rhombohedral BTO by r2SCAN meta-GGA => calculated energy gap 2.72 eV [experiment: BaTiO3 (P4mm): band gap 3.3 eV (n-type)]
TiAg in P4/nmm, #129, on the lattice of TiCd by vdW-DF-C09 => calculated energy gap 0.00 eV
zincblende aluminum antimonide, +1.5% uniaxial strain along [110] by HSE06 hybrid DFT => calculated energy gap 1.69 eV [experiment: unstrained AlSb (F-43m): band gap 1.6 eV (300 K)]
rorisite (CaFCl) by HSEsol => calculated energy gap 7.13 eV